First-principles data

[DFT-HSE06] ferroelectric lithium tantalate [R3c, rhombohedral], Cu(Li) defect (remark: less sure for a partly filled d or f shell; the host's gap is unsure; this method missed its lab check): trap level Et − Ev (2+/1+) = 1.46 eV, trap depth Ec − Et (2+/1+) = 4.02 eV, trap level Et − Ev (1+/0) = 3.10 eV, trap depth Ec − Et (1+/0) = 2.39 eV